The initial uptake of (1-ethyl-1,4-cyclohexadiene)(ethylbenzene)ruthenium after the inhibitor pyridine (100 Pa; a full layer wherever it stays) on bare TiN(100) versus amorphous SiO2 with 4.1 OH per nm² (precursor at 10 Pa) was studied in transition-state theory on optB88-vdW//r2SCAN+rVV10 (no better than guessing on published processes) (remark: r2SCAN+rVV10 missed its lab check on sticking probabilities; first steps on ideal surfaces, not a film's selectivity; one patch of a glass that a learned potential made; the limits are for a further step that takes 1 s or no time; the reference surface relaxed to a lower form; the slab has a lower form; this approach missed its lab check on selectivity; uptake on SiO2 is rough; uptake on TiN(100) may be too low), where its lower bound on log10 of the TiN(100):SiO2 uptake-rate ratio at 250 °C equals -57.4, its lower bound on log10 of the TiN(100):SiO2 uptake-rate ratio at 350 °C equals -49.0, its upper end of the estimated range of log10 of the TiN(100)-to-SiO2 uptake rate ratio at 250 °C equals -52.8 and its upper end of the estimated range of log10 of the TiN(100)-to-SiO2 uptake rate ratio at 350 °C equals -43.1.